Computed values

RbZnInP2 in C2/m
functional: r2SCAN meta-GGA
formation energy from the elements: -0.48 eV/atom

Ti2SnB in R-3m, #166
functional: r2SCAN meta-GGA
crystal density: 6.16 g cm⁻³
cohesive energy E_c: 5.28 eV/atom
density of states at the Fermi energy: 0.443 per eV per atom